{"compound": "y-Y2Si2O7", "method": "EV93", "remark": "doubtful", "directionally averaged hole effective mass (harmonic mean) [m₀]": 4.877}
{"compound": "Pb4BeS4Te", "space_group": "I4/m", "method": "PBEsol", "directionally averaged hole effective mass (harmonic mean) [m₀]": 0.459}